When W4GaB4 [#71] is calculated with DFT-PBEsol, the K0 is 303 GPa.